Computed values

AlMgBO4 (space group P2_1/m, monoclinic) was studied in r2SCAN, where its shear modulus equals 124 GPa and its Young's modulus equals 305 GPa.